Calculated properties

Q: What does DFT (r2SCAN) give for Fe2IrTcO8 (P2)?
A: The saturation magnetization is 0.56 T, the abs(P(EF)) is 74 % and the energy gain of the FM state over the most stable alternative spin configuration is 14 meV per magnetic atom.